| compound | space group | case | theory | remark | result | measured |
|---|---|---|---|---|---|---|
| Hf3B2Bi | P63/mmc | - | HSEsol | doubtful | density of electronic states g(E) within roughly 0.4 eV on either side of the Fermi level 0.304 states/eV per atom | - |
| CrMn2C | Cmcm | neutral manganese monovacancy, 24-atom supercell | vdW-DF-C09 | - | density of electronic states g(E) within roughly 0.4 eV on either side of the Fermi level 0.981 states/eV per atom | - |
| D022 TaPd3 | I4/mmm | Ti substituting for Pd (site 1 of 2), 1 in 27 | PBEsol | - | density of electronic states g(E) within roughly 0.4 eV on either side of the Fermi level 0.476 states/eV per atom | - |
| Y3PdAl5 | P-62m | (10-10) surface plane, film 12.1 angstroms in thickness | r²SCAN | - | density of electronic states g(E) within roughly 0.2 eV on either side of the Fermi level 0.632 states/eV per atom | - |
| LaYO4 | Cm | (010) surface, 7.9 Å film | MACE-MPA-0 (machine-learned potential) | - | specific surface energy 1.02 J m⁻² | - |
| WCo5PtAl | Amm2 | - | PET-OMat-S (machine-learned potential) | - | mean atomic volume 12.2 Å3/atom | - |
| PtAuGa2 | P-3m1 | neutral gallium monovacancy, 36-atom supercell | HISS | - | density of electronic states g(E) within roughly 0.4 eV on either side of the Fermi level 0.270 states/eV per atom | - |
| VPt3S3Se5 | Cm | - | GAM | - | density of electronic states g(E) within roughly 0.4 eV on either side of the Fermi level 0.348 states/eV per atom; near-EF spin polarization 59.15 %; highest spin moment of any atom 1.565 Bohr magnetons | - |
| HfFeAl5 | P4/mmm | Co substituting for Fe, 1 in 4 | rev-vdW-DF2 | doubtful: it includes the strain energy of another functional's geometry | energy of substitution -0.43 eV | - |
| Sr2Rh3Sb4 | Fmmm | (001) surface, 19.9 Å film | PBEsol | - | density of electronic states g(E) within roughly 0.2 eV on either side of the Fermi level 0.512 states/eV per atom | - |
| HfTiAsP | P-6m2 | - | PET-OMat-S (machine-learned potential) | - | single-crystal elastic constant C44 123.0 GPa; isotropic Poisson ratio (VRH) 0.233 | - |
| Ca2Pt3AlGe4 | P-4m2 | neutral calcium monovacancy, 30-atom supercell | r²SCAN | - | density of electronic states g(E) within roughly 0.4 eV on either side of the Fermi level 0.431 states/eV per atom | - |
| LaIr2Al3 | Cmcm | (110) surface plane, film 12.3 angstroms in thickness | N12 | doubtful: it includes the strain energy of another functional's geometry | specific surface energy 1.91 J m⁻² | - |
| Mg2CdZn2Se5 | Imm2 | (100) surface plane, film 4.1 angstroms in thickness | MACE-MPA-0 (machine-learned potential) | - | specific surface energy 0.28 J m⁻² | - |
| Pd7Cu4Ga | P-3m1 | (10-10) surface plane, film 3.7 angstroms in thickness | r2SCAN+rVV10 | - | WF 4.77 eV | - |
| Mn3ReO6 | P21/c | (010) surface plane, film 10.5 angstroms in thickness | TASK | not the ground state; doubtful: the cells may be in different spin or electronic states, so their differences needn't come from the stated change | highest spin moment of any atom 4.550 Bohr magnetons | - |
| RbLi2AcBi2 | P-3m1 | - | MACE-MPA-0 (machine-learned potential) | - | single-crystal elastic constant C44 12.44 GPa; isotropic Poisson ratio (VRH) 0.189; polycrystalline P-wave velocity 2.393 km/s; transverse acoustic velocity vT in polycrystalline form 1.483 km/s; elastic Debye temperature θD 149.9 K | - |
| wolframite-type ScTaO4 | P2/c | In substituting for Sc, 1 in 8 | DD-r2SCANH | - | calculated widest gap in the density of states around EF 6.455 eV; calculated ε(lowest unoccupied) − ε(highest occupied) 6.455 eV | - |
| Ta2RhC | R-3m | vanadium at the tantalum position, 1/14 substitution | r2SCAN+SOC | - | density of electronic states g(E) within roughly 0.4 eV on either side of the Fermi level 0.521 states/eV per atom | - |
| Sc5SiSe4 | I4/m | - | PET-MAD-S 1.6 (machine-learned potential) | - | bulk modulus K 79 GPa | - |
| ScRuSi | P-62m | - | r2SCAN+SOC | - | density of electronic states g(E) within roughly 0.4 eV on either side of the Fermi level 0.248 states/eV per atom | - |
| La2NiAu3Ge4 | P-4m2 | neutral germanium monovacancy (site 2 of 3), 30-atom supercell | HSE06 | - | density of electronic states g(E) within roughly 0.4 eV on either side of the Fermi level 0.388 states/eV per atom | - |
| Cd5STe2Se2 | Cm | - | r²SCAN | - | mean atomic volume 24.7 Å3/atom | - |
| PdGeS3 | - | In substituting for Pd in a sheet, 1 in 4 | HSE06 | - | calculated ε(lowest unoccupied) − ε(highest occupied) 0.000 eV | - |
| TiVCSi | Pmm2 | neutral carbon monovacancy, 32-atom supercell | r²SCAN | - | average outward breathing displacement of the defect's nearest neighbours 0.050 Å; largest displacement of a host atom 0.119 Å | - |
| NaY2AgSe4 | P2/m | cobalt at the silver position, 1/4 substitution | r²SCAN | - | a 7.175 Å; b-axis lattice constant 4.121 Å; c 7.126 Å; mean dopant-site bond length (CN = 6) 2.818 Å; per-atom volume change ΔV/V0 0.075 % | - |
| SrFe2O6 | P-31m | - | r²SCAN | - | harmonic mean of the directional hole effective masses 1.473 m_e; modulus of rigidity (Hill average) 49.93 GPa; isotropic Young's modulus in the Voigt–Reuss–Hill (VRH) scheme 130.9 GPa; single-crystal elastic constant C11 225.8 GPa; single-crystal elastic constant C12 97.57 GPa; single-crystal elastic constant C13 72.23 GPa | - |
| NbCo2Sn | Pmma | neutral niobium monovacancy (14-fold site), supercell size: 32 atoms, reference: pure elements | PBEsol | - | formation energy E_f 1.06 eV | - |
| Sr3CaZn2 | P4/mmm | - | optB88-vdW | - | formation energy from the elements -0.15 eV atom⁻¹ | - |
| In3Ga4PAs6 | Cm | - | PBEsol+D3(BJ) | - | calculated ε(lowest unoccupied) − ε(highest occupied) 0.057 eV | - |
| Na2NiFeF7 | Imma | - | HSE06 | not the ground state | calculated widest gap in the density of states around EF 3.243 eV; calculated ε(lowest unoccupied) − ε(highest occupied) 3.243 eV; highest spin moment of any atom 4.283 Bohr magnetons | ordered moment = 5 μB (weberite, for Fe) |
| Li5ReO6 | C2/m | lead at the lithium position (site 1 of 3), 1/20 substitution | PBEsol | - | calculated ε(lowest unoccupied) − ε(highest occupied) 0.000 eV | - |